DFT results

monoclinic hafnium oxide, Se_O, at the O site with 3 Hf neighbors (average distance 2.08 Å), spin moment 0 μB in the +6 charge state and 1 μB in the +5 charge state, with the +5 charge state in a metastable structure by HSE06 (remark: it has rearranged away from the named sites; one charge is never the lowest (negative U); an unsure charge correction) → mass-weighted displacement ΔQ between the charge states (+6/+5) 4.21 amu^½ Å, largest displacement of an atom between the charge states (+6/+5) 0.35 Å